| crystal | system | theory | remark | ⟨E_onset⟩ of O K-edge XAS over the 3 sites bound to 2 In and 2 Zn (σ = 0.25 Mb, 1 eV smearing, energy scale set by the measured ZnO peak) [eV] | photon energy at which the O K-edge absorption cross-section rises to 0.25 Mb (mean of the 8 sites where the absorber is bonded to 1 In, 1 Ga and 1 Zn, 1 eV broadening, calibrated on the experimental ZnO peak) [eV] | photon energy at which the O K-edge absorption cross-section rises to 0.25 Mb (mean of the 3 sites where the absorber is bonded to 1 In, 1 Ga and 2 Zn, 1 eV broadening, calibrated on the experimental ZnO peak) [eV] | centre of gravity of the oxygen K-edge absorption spectrum over 528–548 eV, with 1 eV broadening and calibration to the measured peak of ZnO, averaged across 32 sites [eV] | center of gravity of the O K-edge absorption spectrum between 528 and 548 eV (broadened by 1 eV, calibrated against the measured peak of ZnO, lowest of 32 sites) [eV] | O K-edge absorption centroid (528–548 eV, 1 eV broadening, calibrated to the measured ZnO peak, maximum over 32 sites) [eV] |
|---|---|---|---|---|---|---|---|---|---|
| low-density amorphous InGaZnO4 (5.53 g/cm³) | random O atom, without defects | r²SCAN with a full core hole | such values missed their lab check; a learned potential made the glass | 531.60 | 531.76 | 532.40 | 538.53 | 538.13 | 538.86 |